Task: estimate the r2SCAN result for Ti2Zn5Sn (Pbam).
Answer: Re(ε) at 633 nm 5.6 and imaginary dielectric function ε_2(633 nm) 20

Task: estimate the r2SCAN result for molybdenum oxide (MoO₃) (#173).
Answer: shortest Mo–O bond length 1.76 Å

Q: What does r2SCAN give for Y₂Rh₃Ga intermetallic (#166)?
A: The average partial charge on yttrium by Bader partitioning is 1.59 e, the average partial charge on rhodium by Bader partitioning is -1.10 e and the average partial charge on gallium by Bader partitioning is 0.12 e.

Task: estimate the r2SCAN+rVV10 result for C8H10N4NiO6S2 (P-1).
Answer: linear pressure coefficient of E_g 20.4 meV/GPa, calculated slope of E_g versus the natural logarithm of volume -0.60 eV, calculated dE_g^dir/d ln V -0.60 eV, log-log slope of magnetic moment versus volume -0.02 and bulk modulus (K) 29.6 GPa

Q: What does r2SCAN give for Zr₈Pd₃Au intermetallic (#123)?
A: The Re(ε) at 633 nm is -6.2 and the imaginary dielectric function ε_2(633 nm) is 28.

Q: What does r2SCAN+rVV10 give for LaPtBi₂ intermetallic (#129)?
A: The 400–700 nm absorption cross section per volume of a sphere in water in the small-particle limit is 19 μm²/μm³ and the 700–1350 nm absorption cross section per volume of a sphere in water in the small-particle limit is 6.3 μm²/μm³.

Task: estimate the r2SCAN result for nickel manganese telluride (NiMn₂Te₄) (#12).
Answer: density of states at the Fermi energy including spin-orbit interaction 0.36 per eV per atom

Task: estimate the r2SCAN result for ZrPdZn₄ intermetallic (#191).
Answer: interband ε_2 at 0.5 eV 64, interband ε_2 at 0.75 eV 65, interband ε_2 at 1 eV 38, interband ε_2 at 1.25 eV 19, interband ε_2 at 1.5 eV 14 and interband ε_2 at 2 eV 15

Task: estimate the r2SCAN+rVV10 result for Li4Sc3NpTe8 (R-3m).
Answer: average Bader volume per Li atom 4.2 Å³, average Bader volume per Sc atom 12.0 Å³, average Bader volume per Np atom 22.6 Å³ and average Bader volume per Te atom 44.2 Å³

Q: What does r2SCAN give for YRh₂Zn₂ intermetallic (#127)?
A: The average interband ε₂ between 800 and 2500 nm is 26.

Q: What does r2SCAN give for SrP5 (Pnma)?
A: The partial DOS of Sr 4d states at E_F per eV and Sr atom is 0.042 and the partial DOS of P 3p states at E_F per eV and P atom is 0.062.

Q: What does r2SCAN+SOC give for C₈H₁₄B₂F₈N₂ (#14)?
A: The spin-orbit-induced spin splitting in the valence band is 0.00 meV, the VB spin-splitting coefficient α is 0.00 eV Å, the conduction-band spin splitting is 0.00 meV and the conduction-band spin-splitting coefficient α is 0.00 eV Å.

Task: estimate the r2SCAN result for BaSc₂As₂O (#123).
Answer: unscreened Drude plasma frequency ħω_p 2.12 eV, lowest bare plasma energy over all polarisations 1.67 eV, lowest plasmon energy 9.57 eV, solar absorptance at zero transmittance 69 %, visible light transmission (VLT) through a 10 nm film 53 % and spectral width of the hyperbolic regime 0.03 eV

Task: estimate the r2SCAN result for TcOF₃ (#19).
Answer: energy above the hull (EAH) 10 meV per atom, crystal binding energy relative to isolated atoms 4.48 eV/atom and ρ_calc 4.66 g cm⁻³

Task: estimate the r2SCAN result for Cu2AuInS4 (I-42m).
Answer: calculated E_g 0.00 eV

Q: What does HSE06 give for LiTeI₄ (#66)?
A: The calculated E_g is 0.00 eV.

Q: What does r2SCAN give for Ag₄Sb₃S₈ (#166)?
A: The resistivity–mean free path product along the worst axis is 26.7 ×10⁻¹⁶ Ω m².

Q: What does r2SCAN give for Ag₂Hf(PO₄)₂ (#147)?
A: The bulk modulus K is 73 GPa.

Q: What does r2SCAN+rVV10 shifted to the HSE06 gap give for BaY2Te4 (Pnma)?
A: The calculated absorption onset relative to the band gap is 0.75 eV, the E_onset (direct absorption, α = 10/μm) is 2.74 eV, the direct optical absorption coefficient α at λ = 589 nm is 0.84 per μm and the η_max of an ideal 0.5 μm thick solar cell (direct transitions only) is 14.0 %.

Q: What does r2SCAN give for titanium ruthenium arsenide (TiRuAs) (#189)?
A: The n(Ti 3d) per atom summed over filled states is 2.9, the E_F-referenced center of mass of the occupied Ti 3d partial DOS is -2.30 eV, the n(Ru 4d) per atom summed over filled states is 7.3, the E_F-referenced center of mass of the occupied Ru 4d partial DOS is -2.89 eV, the n(As 4s) per atom summed over filled states is 1.5 and the E_F-referenced center of mass of the occupied As 4s partial DOS is -12.76 eV.

Task: estimate the r2SCAN result for calcium cobalt phosphide (CaCoP) (#129).
Answer: average spin moment m_s per Co site including the moments it induces 0.51 μB

Task: estimate the r2SCAN result for Pd8In2Ge (Immm).
Answer: average interband ε₂ between 800 and 2500 nm 39

Task: estimate the r2SCAN result for rubidium cobalt titanium sulfide (RbCoTiS₃) (#11).
Answer: shortest Co–S bond length 2.23 Å, shortest Ti–S bond length 2.42 Å and shortest Rb–S bond length 3.26 Å

Task: estimate the r2SCAN result for MgPdF6 (R-3).
Answer: hole eff. mass (ab plane) 5.0 mₑ and hole effective mass along the c axis 3.6 mₑ